Simulation summary

- FeCo [No. 221], on the lattice of FePd: WC density of electronic states g(E) within roughly 0.2 eV on either side of the Fermi level 0.663 states/eV per atom, mean carrier speed at the Fermi energy 3.722 10⁵ m/s, electron spin polarization in an energy window around E_F -48.51 %, highest spin moment of any atom 3.025 Bohr magnetons [experiment: unstrained Fe0.5Co0.5 (B2, Pm-3m): ordered moment 3 μB (for Fe, ordered alloy, approximate value, polarised neutron diffraction)]
- NbWSe2Te2 [No. 156]: r2SCAN+rVV10 density of electronic states g(E) within roughly 0.2 eV on either side of the Fermi level 0.530 states/eV per atom
- B2 AlRu [Pm-3m]: DFT-PBE density of electronic states g(E) within roughly 0.2 eV on either side of the Fermi level 0.752 states/eV per atom, mean carrier speed at the Fermi energy 5.804 10⁵ m/s
- MnFeNi6 [No. 225]: DFT-PBE density of electronic states g(E) within roughly 0.2 eV on either side of the Fermi level 0.752 states/eV per atom, electron spin polarization in an energy window around E_F -32.82 %, highest spin moment of any atom 3.108 Bohr magnetons